Calculated properties

Cd3MgSeTe3 (space group R3m, rhombohedral) by r²SCAN -> average electron effective mass 0.12 mₑ
sodium magnesium copper fluoride NaMgCuF6 (space group P312, trigonal) by HSE06 (remark: doubtful) -> average electron effective mass 5.77 mₑ